{"formula": "CsLiMnTe2", "sg": "I-4m2", "case": "neutral Mn vacancy, 45-atom cell, from the pure elements", "xc": "AM05", "remark": "not the ground state; doubtful: it includes the strain energy of another functional's geometry", "formation enthalpy [eV]": 0.58}
{"formula": "V2ZnN", "sg": "R-3m, No. 166", "case": "neutral N-site vacancy (v_N), pure-element reservoirs, 28-atom supercell", "xc": "PBEsol", "formation enthalpy [eV]": 3.32}
{"formula": "V8Co", "sg": "I4/mmm, No. 139", "case": "neutral Co antisite on the vanadium site (Co_V) (next to 1 Co and 13 V), Co-rich case, periodic cell with 27 atoms", "xc": "SevenNet-0 (machine-learned potential)", "formation enthalpy [eV]": -0.54}
{"formula": "WMoSSe2Te", "sg": "P3m1, No. 156", "case": "neutral Se antisite on the Te site (Se_Te) (site 1 of 2), pure-element reservoirs, 48-atom supercell", "xc": "MS0", "remark": "doubtful: it includes the strain energy of another functional's geometry", "formation enthalpy [eV]": -0.84}
{"formula": "Mn3Fe8Si5", "sg": "Pm-3m", "case": "neutral Si vacancy (site 3 of 3), 32-atom cell, from the pure elements", "xc": "r2SCAN", "remark": "doubtful", "formation enthalpy [eV]": 3.49}
{"formula": "ZrNi4Cu", "sg": "F-43m, No. 216", "case": "neutral Zr antisite on the Cu site (Zr_Cu), pure-element reservoirs, 24-atom supercell", "xc": "r2SCAN+rVV10", "formation enthalpy [eV]": -0.44}
{"formula": "Ba2UMnO6", "sg": "Fm-3m, No. 225", "case": "neutral Mn-site vacancy (V_Mn), pure-element reservoirs, 40-atom supercell", "xc": "TM", "remark": "doubtful: it includes the strain energy of another functional's geometry", "formation enthalpy [eV]": 1.51}
{"formula": "CoNi7Ge4", "sg": "Pm, No. 6", "case": "neutral Ni-site vacancy (V_Ni) (site 3 of 7), pure-element reservoirs, 24-atom supercell", "xc": "r2SCAN+rVV10", "formation enthalpy [eV]": 0.54}
{"formula": "Zn2STe", "sg": "Cm, No. 8", "case": "neutral H interstitial (H_i), pure-element reservoirs, 36-atom supercell", "xc": "PBEsol", "formation enthalpy [eV]": 1.50}
{"formula": "YPtPdIn", "sg": "P-3m1, No. 164", "case": "neutral Pt-site vacancy (V_Pt), pure-element reservoirs, 32-atom supercell", "xc": "AM05", "remark": "doubtful: it includes the strain energy of another functional's geometry", "formation enthalpy [eV]": 1.85}
{"formula": "MgH4O2Br2", "sg": "C2/m, No. 12", "case": "neutral Ar interstitial (Ar_i), pure-element reservoirs, 27-atom supercell", "xc": "HSE06", "remark": "doubtful: it includes the strain energy of another functional's geometry", "formation enthalpy [eV]": 0.99}
{"formula": "Fe3CoPtNi3", "sg": "Fmmm, No. 69", "case": "neutral Pt-site vacancy (V_Pt), pure-element reservoirs, 32-atom supercell", "xc": "PBEsol", "formation enthalpy [eV]": 2.49}
{"formula": "MgCd3Zn2O6", "sg": "Pm, No. 6", "case": "neutral O-site vacancy (V_O) (site 3 of 6), pure-element reservoirs, 24-atom supercell", "xc": "r2SCAN+D4", "formation enthalpy [eV]": 2.89}
{"formula": "Si2CGe", "sg": "Cm, No. 8", "case": "neutral Si-site vacancy (V_Si) (site 6 of 8), pure-element reservoirs, 48-atom supercell", "xc": "r2SCAN+D3(BJ)+SOC", "remark": "doubtful: it includes the strain energy of another functional's geometry", "formation enthalpy [eV]": 3.00}
{"formula": "Nb7Mo", "sg": "P4/mmm, No. 123", "case": "neutral Nb-site vacancy (V_Nb) (site 2 of 4), Nb-rich case, periodic cell with 32 atoms", "xc": "HSE06", "remark": "doubtful: it includes the strain energy of another functional's geometry", "formation enthalpy [eV]": 3.24}
{"formula": "HfRh6Si4", "sg": "P-6m2, No. 187", "case": "neutral Rh antisite on the Si site (Rh_Si) (9-fold site), pure-element reservoirs, 33-atom supercell", "xc": "PET-OMat-S (machine-learned potential)", "formation enthalpy [eV]": 4.89}